Simulation summary

SiC (No. 186), C_Si at the (4,1) SF on (0001), 4H polytype, Zhdanov numbers counted towards the Si face, charge 0 | PBEsol on rescaled r2SCAN geometries (VASP) (remark: not checked against measurements) | segregation energy E_seg from a cubic site in the bulk to the site nearest the stacking-fault plane (negative values indicate attraction): 0.022 eV | segregation energy at the most favorable site near the fault (relative to the bulk cubic site, negative if bound): -0.012 eV
Al (Fm-3m), P on Al's site at the intrinsic stacking fault on (111) | r2SCAN (VASP) (remark: not checked against measurements) | E_seg at the site nearest the fault plane, negative for binding: -0.106 eV